a-InGaZnO4 (cooling rate 3 K/ps), O atom (bonded to 1 In, 2 Ga and 1 Zn at 1.82 to 2.40 Å), pristine, quenched model 2 by r2SCAN with semicore states (remark: such values missed their lab check; a learned potential made the glass) -> quadrupole coupling C_Q of ¹⁷O 3.69 MHz
aqueous reaction HF + H16Si10 (SMILES [SiH2]1[SiH]2[SiH2][SiH]3[SiH2][SiH]1[SiH2][SiH]([SiH2]2)[SiH2]3) → H17FSi10 (SMILES F[SiH2][SiH]1[SiH2][SiH]2[SiH2][SiH2][SiH2][SiH]([SiH2]1)[SiH2]2), solutes in molecular (undissociated) form, 1 M in pure water, implicit solvation only by LC-ωPBE-D3(BJ)/SMD//B3LYP-D4 (remark: checked against only a few measurements; the continuum hydrates HF too weakly) -> Gibbs energy of reaction at 25 °C -45.7 kJ/mol